{"compound": "tetragonal PdO", "space_group": "P42/mmc", "method": "PBEsol", "PBEsol (∂P/∂T)_V at 300 K [MPa/K]": 2.96, "absolute value of the mean linear thermal expansion coefficient at 300 K (PBEsol) [ppm/K]": 5.9}
{"compound": "Zr3O", "space_group": "P6322", "method": "PBEsol", "PBEsol (∂P/∂T)_V at 300 K [MPa/K]": 3.04, "absolute value of the mean linear thermal expansion coefficient at 300 K (PBEsol) [ppm/K]": 7.2}
{"compound": "LaRhGeSi", "space_group": "Cmcm", "method": "PBEsol", "PBEsol (∂P/∂T)_V at 300 K [MPa/K]": 3.16}
{"compound": "AlPmSi", "space_group": "I41md", "method": "PBEsol", "PBEsol (∂P/∂T)_V at 300 K [MPa/K]": 2.58}
{"compound": "Th3SiC", "space_group": "Cmcm", "method": "PBEsol", "PBEsol (∂P/∂T)_V at 300 K [MPa/K]": 2.00, "PBEsol magnitude of the thermal pressure coefficient αK_T at T = 300 K [MPa/K]": 2.00}
{"compound": "antiperovskite Cu3PdN", "method": "PBEsol", "PBEsol (∂P/∂T)_V at 300 K [MPa/K]": 6.02}
{"compound": "OsLaPO", "space_group": "P4/nmm", "method": "PBEsol", "PBEsol (∂P/∂T)_V at 300 K [MPa/K]": 2.37, "absolute value of the mean linear thermal expansion coefficient at 300 K (PBEsol) [ppm/K]": 7.0}
{"compound": "ScNiAl2", "space_group": "Cmcm", "method": "PBEsol", "PBEsol (∂P/∂T)_V at 300 K [MPa/K]": 3.50}